Relaxed structures from a DFT study of these cases:
- a Ga dangling bond (backed by three N) with added SH near the interface of SiO2 on the polar faces of Al0.25Ga0.75N
- a Ga dangling bond (backed by three N) near the interface of SiO2 on the polar faces of Al0.25Ga0.75N

They can include metastable forms and reference structures, such as a clean host or a free molecule. Learned potentials proposed many of the starting structures, and made any amorphous part.

A periodic cell (Al20Ga59H6N75O73SSi33), relaxed in r2SCAN:
267
Lattice="11.4786 0 0 -0.4415 11.4701 0 0.8757 -0.6175 24.9292" pbc="T T T"
N 2.272 8.839 0.439
N 8.464 7.184 0.495
N 4.598 11.055 0.562
N 9.372 4.157 0.663
N 6.216 4.895 0.731
N 3.275 5.719 0.694
N 0.133 6.444 0.679
N 5.4 7.933 0.663
N 7.192 1.904 0.85
N 1.008 3.392 0.829
N 10.72 9.556 0.831
N 7.752 10.326 0.82
N 1.839 0.405 0.871
N 10.344 1.135 0.915
N 4.104 2.699 0.944
Ga 8.003 5.406 1.242
Ga 1.895 7.025 1.244
Ga 10.264 7.706 1.22
Ga 4.07 9.296 1.198
Ga 6.76 0.084 1.328
Ga 3.716 0.844 1.278
Ga 11.126 4.696 1.312
Ga 7.188 8.52 1.296
Al 1.016 10.056 1.271
Al 0.562 1.657 1.447
Ga 8.979 2.392 1.384
Ga 2.759 3.978 1.405
Al 4.995 6.177 1.36
Al 9.453 10.853 1.412
Ga 5.881 3.171 1.488
N 8 5.442 3.227
N 1.947 6.999 3.234
N 10.242 7.709 3.195
N 7.126 8.481 3.241
N 4.08 9.217 3.201
N 1.07 9.969 3.184
N 6.741 0.084 3.278
N 3.7 0.849 3.26
N 0.596 1.644 3.308
N 8.935 2.403 3.327
N 2.781 3.993 3.34
N 11.138 4.683 3.258
N 4.979 6.214 3.264
N 9.408 10.789 3.284
N 5.878 3.203 3.4
Ga 1.924 0.32 3.841
Ga 0.136 6.471 3.848
Ga 10.744 9.493 3.833
Ga 10.286 1.12 3.894
Ga 4.091 2.646 3.928
Ga 1.005 3.438 3.922
Ga 9.36 4.206 3.902
Al 6.288 4.969 3.913
Al 3.237 5.738 3.893
Ga 8.477 7.215 3.872
Al 5.395 7.982 3.856
Al 2.358 8.746 3.856
Ga 7.623 10.27 3.895
Ga 4.543 11.013 3.896
Ga 7.172 1.865 3.952
N 1.911 0.321 5.785
N 10.275 1.108 5.824
N 9.408 4.21 5.847
N 6.292 4.959 5.813
N 3.21 5.734 5.802
N 0.159 6.432 5.822
N 8.476 7.23 5.823
N 5.386 8.012 5.772
N 2.384 8.712 5.781
N 10.728 9.494 5.778
N 7.577 10.299 5.849
N 7.148 1.822 5.889
N 4.082 2.637 5.874
N 0.971 3.444 5.853
N 4.567 10.991 5.863
Ga 0.582 1.613 6.396
Ga 8.937 2.395 6.423
Al 11.148 4.682 6.431
Al 1.9 6.959 6.392
Ga 10.262 7.711 6.408
Al 4.115 9.243 6.441
Ga 1.024 10 6.386
Ga 9.382 10.776 6.402
Al 6.724 0.071 6.483
Ga 3.673 0.821 6.452
Ga 5.865 3.173 6.489
Ga 2.756 3.941 6.455
Ga 8.047 5.451 6.511
Ga 4.984 6.235 6.498
Ga 7.147 8.501 6.491
N 0.617 1.565 8.319
N 8.927 2.385 8.335
N 11.143 4.639 8.32
N 1.905 6.921 8.298
N 10.227 7.708 8.344
N 1.024 10.034 8.337
N 9.383 10.769 8.332
N 6.71 0.082 8.386
N 3.636 0.857 8.405
N 2.789 3.891 8.419
N 4.153 9.215 8.36
N 5.835 3.207 8.45
N 8 5.424 8.468
N 5.031 6.23 8.509
N 7.111 8.478 8.461
Al 1.892 0.328 8.925
Ga 10.284 1.117 8.89
Al 4.104 2.622 8.944
Ga 0.088 6.437 8.915
Ga 2.358 8.721 8.87
Ga 10.701 9.487 8.926
Ga 7.182 1.876 9.026
Ga 0.975 3.345 8.988
Ga 9.375 4.142 9.023
Ga 3.249 5.678 9.017
Ga 7.624 10.283 9.028
Al 6.295 4.932 9.149
Ga 8.473 7.221 9.102
Ga 4.51 11.026 9.072
Al 5.406 7.999 9.158
N 1.85 0.267 10.803
N 10.299 1.177 10.761
N 4.087 2.638 10.805
N 0.124 6.452 10.832
N 2.329 8.638 10.816
N 9.407 4.074 10.949
N 10.718 9.477 10.876
N 7.246 1.876 10.965
N 0.957 3.248 10.959
N 8.491 7.225 11.048
N 7.698 10.317 10.965
N 6.307 4.922 11.12
N 3.18 5.683 11.101
N 5.344 8.06 11.13
N 4.451 11.005 11.074
Al 1.826 6.923 11.245
Ga 1.023 9.955 11.227
Ga 2.724 3.828 11.372
Ga 9.515 10.877 11.42
Ga 11.178 4.643 11.501
Ga 6.743 0.104 11.602
Ga 3.592 0.909 11.562
Al 0.51 1.379 11.627
Al 9.012 2.312 11.551
Ga 5.847 3.065 11.601
Ga 8.166 5.397 11.699
Ga 10.283 7.717 11.69
Ga 7.221 8.565 11.737
Al 3.924 9.26 11.701
Ga 5.006 6.229 11.847
O 11.163 0.152 12.904
O 5.361 2.19 13.145
S 2.238 1.908 13.229
O 9.303 1.943 13.234
O 11.531 5.142 13.22
H 10.564 7.892 13.189
O 2.936 9.25 13.202
O 6.854 -0.15 13.363
O 8.85 5.329 13.381
O 7.495 8.894 13.518
O 5.01 6.196 13.68
Si 10.137 0.821 14.046
Si 10.242 5.258 14.186
Si 7.318 10.329 14.246
H 2.35 1.239 14.388
O 8.779 11.044 14.534
Si 5.458 2.48 14.722
Si 3.114 9.318 14.825
O 6.639 3.591 14.871
O 3.93 10.694 15.008
O 11.045 1.47 15.229
O 4.002 3.034 15.182
O 10.326 3.968 15.162
Si 4.402 6.477 15.152
O 10.309 6.537 15.211
O 3.098 5.482 15.341
O 3.912 8.008 15.276
O 5.824 1.241 15.698
O 1.383 3.378 15.682
O 6.499 10.252 15.652
O 1.798 9.401 15.777
Si 11.307 2.942 15.899
Si 2.888 3.964 15.882
Si 5.611 -0.343 15.952
O 8.035 5.531 16.035
Si 7.397 4.037 16.215
Si 9.179 6.661 16.351
O 5.39 6.338 16.45
O 8.73 8.227 16.504
O 8.416 2.895 16.732
O 10.933 9.712 16.706
Si 0.981 9.404 17.179
O 3.185 3.893 17.445
O 6.277 4.123 17.396
Si 9.481 9.392 17.356
O 4.691 10.772 17.445
O 10.89 2.911 17.478
O 8.564 10.707 17.612
Si 5.861 5.624 17.842
O 9.74 6.247 17.817
O 1.082 7.988 18.001
Si 9.359 2.87 18.057
O 1.494 10.583 18.205
O 7.182 6.2 18.627
Si 3.276 4.678 18.833
O 9.12 1.525 18.901
O 4.627 5.581 18.883
O 9.851 8.882 18.857
Si 5.385 -0.315 18.986
Si 8.517 0.033 18.96
O 8.94 4.117 19.019
O 1.991 5.641 18.97
Si 8.719 5.728 18.969
O 6.934 0.072 19.125
O 4.537 1.035 19.276
Si 1.499 7.132 19.329
Si 1.693 -0.343 19.732
O 3.345 3.498 19.915
O 4.526 9.85 19.874
O 2.074 1.214 19.963
O 2.748 7.884 20.02
O 11.19 10.866 20.116
Si 3.53 1.924 20.183
Si 9.967 9.816 20.18
O 8.643 10.726 20.272
O 9.133 6.391 20.373
O 11.757 6.909 20.393
Si 3.329 9.2 20.751
O 2.151 10.31 20.802
Si 10.346 7.126 21.142
O 10.135 8.719 21.338
O 4.199 1.939 21.652
O 5.786 -0.197 22.064
O 3.659 8.758 22.289
Si 5.203 1.177 22.636
O 10.211 6.5 22.669
O 6.166 8.644 23.126
O 5.356 4.226 23.191
O 1.58 7.301 23.204
O 8.771 4.108 23.35
O 11.488 4.24 23.267
O 2.746 4.707 23.319
O 10.17 1.909 23.364
O 6.398 1.957 23.411
O 7.413 6.267 23.38
O 8.182 -0.55 23.545
O 1.541 0.885 23.488
O 4.671 6.629 23.516
O 8.733 8.342 23.54
Ga 5.995 10.38 23.491
Si 2.684 8.394 23.553
O 10.319 10.361 23.606
Ga 7.008 3.739 23.717
Ga 1.173 5.569 23.652
Si 8.967 6.763 23.687
O 1.927 9.849 23.685
O 4.131 0.574 23.779
Si 10.193 3.456 23.773
Si 4.196 5.091 23.817
Si 6.15 7.244 23.811
Ga 11.269 0.601 23.863
Si 2.681 -0.075 24.042
Si 8.843 9.869 23.978
H 1.913 2.759 24.732
H 11.547 9.031 24.738
H 8.025 1.261 24.754
H 5.096 2.136 24.863

A periodic cell (Al20Ga59H6N75O73SSi33, charge +1, net moment 1 μB), relaxed in r2SCAN:
267
Lattice="11.4786 0 0 -0.4415 11.4701 0 0.8757 -0.6175 24.9292" pbc="T T T"
N 2.301 8.816 0.446
N 8.492 7.157 0.496
N 4.628 11.037 0.572
N 9.406 4.135 0.673
N 6.246 4.873 0.742
N 3.303 5.695 0.707
N 0.164 6.422 0.694
N 5.424 7.913 0.673
N 1.039 3.37 0.843
N 10.751 9.534 0.842
N 7.783 10.307 0.838
N 1.875 0.387 0.876
N 10.377 1.112 0.927
N 7.227 1.882 0.861
N 4.137 2.674 0.951
Ga 8.035 5.383 1.249
Ga 10.294 7.684 1.227
Ga 4.099 9.278 1.207
Ga 6.791 0.062 1.34
Ga 3.749 0.822 1.291
Ga 11.159 4.674 1.326
Ga 1.926 7.005 1.257
Ga 7.218 8.498 1.303
Al 1.049 10.036 1.276
Ga 9.014 2.37 1.396
Ga 2.792 3.953 1.416
Al 5.026 6.155 1.367
Al 9.486 10.831 1.425
Al 0.595 1.634 1.457
Ga 5.914 3.147 1.495
N 8.041 5.42 3.237
N 1.982 6.977 3.248
N 10.28 7.686 3.207
N 4.116 9.195 3.213
N 1.108 9.946 3.193
N 6.78 0.059 3.292
N 3.738 0.824 3.272
N 0.632 1.617 3.32
N 8.977 2.378 3.342
N 11.177 4.66 3.275
N 5.016 6.191 3.273
N 7.165 8.457 3.252
N 9.448 10.765 3.299
N 5.917 3.178 3.41
N 2.818 3.968 3.354
Ga 1.961 0.294 3.849
Ga 10.784 9.469 3.844
Ga 10.325 1.093 3.911
Ga 4.131 2.62 3.932
Ga 1.041 3.41 3.93
Ga 9.398 4.182 3.911
Al 6.328 4.947 3.914
Al 3.274 5.717 3.897
Ga 0.173 6.449 3.859
Ga 8.518 7.193 3.883
Al 5.433 7.959 3.86
Al 2.394 8.724 3.866
Ga 7.665 10.245 3.905
Ga 4.582 10.989 3.905
Ga 7.214 1.84 3.956
N 1.954 0.293 5.795
N 10.321 1.075 5.848
N 6.338 4.938 5.816
N 3.251 5.714 5.809
N 0.199 6.408 5.842
N 8.526 7.209 5.841
N 5.43 7.989 5.779
N 2.424 8.688 5.797
N 10.776 9.469 5.794
N 7.198 1.796 5.895
N 4.129 2.607 5.883
N 1.011 3.411 5.869
N 9.451 4.183 5.862
N 7.628 10.273 5.867
N 4.613 10.967 5.877
Ga 0.629 1.575 6.41
Ga 8.983 2.367 6.431
Ga 2.802 3.917 6.435
Al 11.19 4.656 6.433
Al 1.94 6.936 6.405
Ga 10.309 7.696 6.431
Al 4.157 9.217 6.443
Ga 1.068 9.978 6.405
Ga 9.435 10.74 6.427
Al 6.775 0.046 6.484
Ga 3.713 0.791 6.457
Ga 5.917 3.149 6.476
Ga 8.092 5.429 6.513
Ga 5.028 6.213 6.494
Ga 7.189 8.476 6.497
N 11.191 4.608 8.336
N 1.946 6.893 8.319
N 6.772 0.057 8.392
N 3.68 0.826 8.419
N 0.67 1.522 8.351
N 8.978 2.355 8.35
N 5.893 3.185 8.436
N 2.837 3.862 8.398
N 10.283 7.7 8.38
N 4.199 9.189 8.365
N 1.081 10.016 8.358
N 9.45 10.726 8.371
N 8.052 5.404 8.477
N 5.077 6.206 8.51
N 7.152 8.452 8.475
Ga 10.327 1.083 8.901
Al 4.159 2.602 8.905
Ga 1.042 3.314 8.938
Ga 0.126 6.409 8.922
Ga 2.4 8.704 8.881
Al 1.947 0.285 8.979
Ga 7.227 1.855 9.026
Ga 9.418 4.114 9.025
Ga 3.299 5.639 9.005
Ga 10.795 9.468 9.001
Ga 7.679 10.25 9.033
Ga 4.571 10.999 9.045
Al 6.341 4.907 9.134
Ga 8.522 7.204 9.106
Al 5.445 7.974 9.157
N 10.329 1.135 10.782
N 4.149 2.634 10.751
N 2.391 8.594 10.811
N 1.926 0.245 10.889
N 0.965 3.239 10.943
N 0.162 6.418 10.852
N 7.283 1.855 10.978
N 9.439 4.05 10.957
N 10.846 9.472 10.974
N 7.753 10.282 10.978
N 6.34 4.896 11.107
N 3.225 5.637 11.08
N 8.538 7.211 11.056
N 4.514 10.992 11.059
Al 1.883 6.881 11.165
N 5.367 8.046 11.157
Ga 2.79 3.796 11.431
Ga 9.571 10.831 11.419
Ga 3.674 0.925 11.471
Ga 11.194 4.633 11.519
Ga 1.169 9.927 11.516
Ga 6.803 0.074 11.594
Al 0.536 1.358 11.609
Al 9.045 2.29 11.558
Ga 5.877 3.04 11.585
Al 3.939 9.277 11.649
Ga 8.183 5.379 11.672
Ga 10.335 7.7 11.708
Ga 7.254 8.535 11.744
Ga 5.032 6.194 11.822
O 11.289 0.229 12.965
O 5.25 2.15 13.117
S 2.179 2.343 13.124
O 2.592 9.612 13.07
O 9.331 1.937 13.249
H 10.588 7.815 13.219
O 11.481 5.066 13.27
O 6.902 -0.13 13.366
O 8.79 5.3 13.382
O 7.466 8.867 13.534
O 5.014 6.055 13.662
Si 10.165 0.809 14.043
Si 10.171 5.264 14.189
Si 7.34 10.317 14.239
O 8.834 10.991 14.473
H 1.374 3.038 14.626
Si 5.402 2.428 14.695
Si 2.951 9.41 14.688
O 6.576 3.551 14.809
O 3.639 7.957 14.77
O 4.007 10.596 14.879
Si 4.309 6.512 15.034
O 3.934 2.974 15.22
O 10.222 3.994 15.211
O 10.233 6.545 15.209
O 10.951 1.473 15.323
O 3.063 5.457 15.349
O 1.288 3.355 15.61
O 5.765 1.202 15.677
O 6.534 10.267 15.658
O 1.795 9.483 15.806
Si 5.599 -0.393 15.911
Si 2.902 3.969 15.922
Si 11.087 2.933 15.991
O 7.89 5.633 15.951
Si 7.266 4.135 16.142
Si 9.075 6.715 16.318
O 5.218 6.603 16.4
O 8.695 8.295 16.485
O 10.916 9.749 16.684
O 8.276 3.039 16.774
O 6.052 4.285 17.217
Si 0.949 9.439 17.198
Si 9.462 9.454 17.34
O 4.597 10.723 17.377
O 2.939 3.862 17.486
O 10.745 2.985 17.561
O 8.573 10.791 17.582
Si 5.703 5.78 17.743
O 9.587 6.252 17.787
O 1.047 7.991 17.962
Si 9.179 2.967 18.123
O 1.445 10.593 18.251
O 7.029 6.284 18.561
O 4.464 5.656 18.767
O 9.826 8.949 18.843
Si 5.3 -0.344 18.921
Si 8.443 0.064 18.93
O 8.944 1.597 18.908
Si 3.164 4.694 18.857
O 6.859 0.01 19.032
O 1.869 5.631 19.026
Si 8.556 5.816 18.964
O 8.757 4.201 19.085
O 4.484 1.03 19.201
Si 1.406 7.153 19.326
Si 1.653 -0.32 19.779
O 4.44 9.844 19.832
O 3.366 3.51 19.912
O 2.062 1.235 19.991
O 2.654 7.895 20.019
Si 3.535 1.923 20.173
Si 9.912 9.874 20.181
O 8.585 10.783 20.243
O 11.142 10.918 20.151
O 8.98 6.515 20.34
O 11.627 6.965 20.34
Si 3.271 9.195 20.753
O 2.105 10.319 20.841
Si 10.235 7.179 21.12
O 10.041 8.772 21.335
O 4.259 1.919 21.609
O 5.811 -0.226 22.06
O 3.654 8.728 22.266
Si 5.236 1.154 22.624
O 10.157 6.492 22.613
O 6.16 8.624 23.133
O 5.377 4.204 23.201
O 1.594 7.28 23.212
O 11.492 4.256 23.266
O 2.768 4.676 23.329
O 6.428 1.935 23.402
O 10.209 1.896 23.367
O 8.793 4.092 23.365
O 7.412 6.242 23.388
O 1.564 0.86 23.493
O 4.677 6.609 23.527
Ga 6.022 10.363 23.497
O 8.209 -0.573 23.553
O 8.729 8.319 23.57
Si 2.708 8.367 23.558
O 10.344 10.335 23.622
Ga 7.031 3.716 23.726
Ga 1.204 5.549 23.668
Si 8.964 6.736 23.692
O 1.964 9.828 23.698
O 4.151 0.571 23.761
Si 10.219 3.442 23.783
Si 4.217 5.065 23.83
Si 6.157 7.226 23.822
Ga 11.293 0.578 23.876
Si 2.712 -0.092 24.046
Si 8.867 9.847 23.996
H 1.945 2.736 24.746
H 8.062 1.238 24.765
H 11.575 9.011 24.75
H 5.124 2.108 24.868

A periodic cell (Al20Ga59H6N75O73SSi33, charge +3, net moment 1 μB), relaxed in r2SCAN:
267
Lattice="11.4786 0 0 -0.4415 11.4701 0 0.8757 -0.6175 24.9292" pbc="T T T"
N 2.335 8.823 0.43
N 8.548 7.187 0.512
N 4.658 11.066 0.571
N 9.46 4.163 0.701
N 3.359 5.705 0.744
N 0.217 6.426 0.712
N 5.457 7.945 0.679
N 7.266 1.922 0.842
N 6.322 4.964 0.796
N 7.814 10.334 0.842
N 1.902 0.395 0.878
N 10.404 1.123 0.933
N 4.181 2.693 0.902
N 1.085 3.379 0.865
N 10.782 9.552 0.861
Ga 10.355 7.702 1.247
Ga 4.125 9.31 1.215
Ga 6.827 0.1 1.338
Ga 3.776 0.847 1.291
Ga 8.127 5.427 1.318
Ga 1.968 7.023 1.274
Ga 7.263 8.53 1.318
Al 1.083 10.045 1.29
Ga 9.057 2.393 1.413
Ga 2.835 3.956 1.442
Ga 11.216 4.688 1.363
Al 5.061 6.209 1.422
Al 9.517 10.849 1.446
Al 0.623 1.646 1.468
Ga 5.955 3.192 1.456
N 10.331 7.713 3.227
N 4.158 9.228 3.217
N 1.152 9.973 3.205
N 6.823 0.094 3.289
N 3.777 0.858 3.268
N 0.673 1.642 3.334
N 11.229 4.684 3.309
N 8.101 5.453 3.277
N 5.06 6.228 3.305
N 2.028 7.007 3.264
N 7.212 8.486 3.263
N 9.491 10.791 3.319
N 9.025 2.408 3.358
N 5.961 3.215 3.381
N 2.866 3.99 3.375
Ga 2.004 0.322 3.86
Ga 10.37 1.118 3.932
Ga 4.186 2.646 3.938
Ga 9.452 4.206 3.944
Al 6.377 4.976 3.924
Al 3.316 5.747 3.916
Ga 0.22 6.478 3.883
Ga 8.57 7.233 3.91
Al 5.48 8 3.877
Al 2.438 8.757 3.883
Ga 10.831 9.498 3.865
Ga 7.707 10.281 3.917
Ga 4.626 11.025 3.906
Ga 7.256 1.876 3.953
Ga 1.087 3.428 3.956
N 2.003 0.332 5.81
N 6.39 4.969 5.822
N 3.296 5.753 5.827
N 5.481 8.031 5.788
N 2.468 8.73 5.815
N 10.83 9.506 5.816
N 10.376 1.109 5.875
N 7.249 1.831 5.895
N 4.184 2.639 5.892
N 1.061 3.441 5.908
N 9.503 4.214 5.896
N 0.244 6.442 5.869
N 8.577 7.248 5.865
N 7.678 10.311 5.877
N 4.662 11.006 5.878
Ga 0.682 1.598 6.439
Ga 9.03 2.393 6.447
Ga 2.863 3.953 6.428
Al 1.984 6.981 6.417
Al 4.207 9.257 6.45
Ga 1.116 10.025 6.436
Ga 9.483 10.772 6.446
Al 6.824 0.083 6.491
Ga 3.761 0.82 6.468
Ga 5.975 3.181 6.478
Al 11.239 4.695 6.455
Ga 8.14 5.467 6.525
Ga 5.085 6.253 6.488
Ga 10.359 7.738 6.455
Ga 7.238 8.518 6.51
N 1.984 6.949 8.335
N 6.828 0.096 8.402
N 3.736 0.86 8.431
N 0.732 1.566 8.412
N 9.028 2.382 8.37
N 5.949 3.218 8.437
N 2.901 3.911 8.416
N 11.249 4.646 8.386
N 10.337 7.747 8.409
N 4.254 9.229 8.366
N 1.132 10.087 8.398
N 9.506 10.764 8.391
N 8.1 5.442 8.494
N 5.137 6.249 8.496
N 7.205 8.494 8.486
Ga 10.373 1.112 8.932
Al 4.223 2.627 8.887
Ga 1.117 3.363 8.861
Ga 0.175 6.464 8.944
Ga 2.453 8.769 8.885
Ga 7.274 1.887 9.041
Ga 9.45 4.141 9.025
Ga 3.359 5.714 8.975
Ga 10.852 9.518 9.037
Ga 7.734 10.288 9.047
Al 2.026 0.34 9.058
Al 6.378 4.941 9.129
Ga 8.569 7.249 9.115
Ga 4.631 11.032 9.052
Al 5.497 8.014 9.157
N 4.208 2.661 10.73
N 10.377 1.159 10.811
N 2.442 8.661 10.802
N 0.212 6.461 10.899
N 2.033 0.336 11.005
N 7.323 1.887 11.005
N 9.466 4.082 10.963
N 3.282 5.723 11.022
N 10.91 9.523 11.014
N 7.808 10.307 10.994
N 6.352 4.916 11.104
Al 1.942 6.956 11.137
N 8.579 7.249 11.068
N 4.589 11.012 11.055
N 1.002 3.264 11.21
N 5.412 8.076 11.156
Ga 2.965 3.904 11.341
Ga 11.181 4.704 11.473
Ga 9.608 10.857 11.468
Ga 6.865 0.089 11.608
Ga 3.835 0.973 11.562
Al 9.087 2.312 11.587
Ga 5.917 3.054 11.602
Ga 8.178 5.419 11.627
Al 3.993 9.312 11.641
Ga 1.232 9.982 11.594
Al 0.559 1.336 11.672
Ga 10.363 7.766 11.74
Ga 5.074 6.244 11.838
Ga 7.282 8.568 11.759
O 11.35 0.268 13.018
O 5.059 2.008 13.042
S 1.788 2.967 12.98
O 2.527 9.653 13.059
O 9.367 1.944 13.263
O 11.355 5.202 13.348
O 8.7 5.25 13.35
H 10.579 7.825 13.259
O 6.915 -0.071 13.381
O 7.412 8.893 13.548
O 4.969 6.016 13.65
H 0.604 4.708 13.779
Si 10.187 0.82 14.089
Si 7.333 10.351 14.249
Si 9.946 5.243 14.31
O 8.857 10.97 14.417
Si 5.151 2.331 14.656
O 3.421 7.821 14.658
Si 2.866 9.329 14.665
O 6.316 3.476 14.784
O 4.052 10.387 14.824
O 3.634 2.831 15.035
Si 4.163 6.417 14.995
O 10.148 3.927 15.178
O 2.936 5.34 15.223
O 10.049 6.548 15.246
O 10.904 1.448 15.397
O 5.529 1.132 15.654
O 6.544 10.332 15.675
O 1.137 3.432 15.794
O 1.715 9.472 15.772
Si 2.698 3.87 15.869
O 7.747 5.559 15.891
Si 5.09 10.998 15.897
Si 11.085 2.932 16.032
Si 7.076 4.064 16.103
Si 8.868 6.688 16.35
O 5.03 6.552 16.388
O 8.503 8.265 16.502
O 10.796 9.63 16.622
O 8.109 2.979 16.704
Si 0.835 9.365 17.144
O 5.921 4.263 17.217
Si 9.347 9.404 17.319
O 4.493 10.607 17.337
O 3.107 3.844 17.397
O 10.568 2.993 17.563
O 8.507 10.768 17.564
Si 5.565 5.758 17.739
O 9.428 6.207 17.785
O 0.972 7.913 17.886
Si 9.007 2.928 18.07
O 1.302 10.507 18.215
O 6.904 6.288 18.528
Si 3.102 4.646 18.791
O 4.384 5.64 18.828
O 9.717 8.894 18.818
Si 5.186 -0.404 18.866
Si 8.327 0.026 18.896
O 8.781 1.567 18.877
O 1.782 5.564 18.92
O 6.74 -0.053 18.975
O 8.541 4.147 19.04
Si 8.404 5.763 18.965
O 4.359 0.974 19.11
Si 1.321 7.08 19.251
Si 1.512 -0.398 19.732
O 4.331 9.826 19.837
O 1.907 1.165 19.883
O 3.224 3.448 19.854
Si 3.368 1.856 20.045
O 2.551 7.83 19.988
O 11.011 10.864 20.138
Si 9.779 9.826 20.152
O 8.453 10.735 20.215
O 11.535 6.917 20.264
O 8.883 6.422 20.354
Si 3.152 9.139 20.713
O 1.978 10.259 20.805
Si 10.158 7.132 21.063
O 9.915 8.716 21.303
O 4.031 1.779 21.52
O 5.892 -0.212 22.032
O 3.591 8.715 22.236
Si 5.059 1.071 22.485
O 10.172 6.503 22.593
O 6.283 1.959 23.139
O 6.109 8.626 23.127
O 1.608 7.24 23.222
O 5.451 4.025 23.342
O 11.584 4.22 23.28
O 10.196 1.908 23.421
O 8.924 4.185 23.356
O 2.84 4.606 23.37
O 7.446 6.213 23.424
O 1.558 0.869 23.51
O 4.796 6.482 23.48
Si 2.677 8.37 23.549
Ga 6.027 10.368 23.52
O 8.21 -0.571 23.559
O 8.675 8.311 23.597
O 10.348 10.327 23.603
O 4.134 0.472 23.706
Ga 1.279 5.514 23.688
Si 9.041 6.753 23.712
O 1.905 9.809 23.712
Si 10.298 3.454 23.816
Ga 7.19 4.214 23.787
Si 6.178 7.247 23.843
Ga 11.287 0.573 23.877
Si 4.274 4.994 23.888
Si 8.877 9.851 23.999
Si 2.675 -0.117 24.055
H 8.161 1.279 24.747
H 5.128 2.136 24.817
H 1.984 2.754 24.768
H 11.602 9.029 24.77
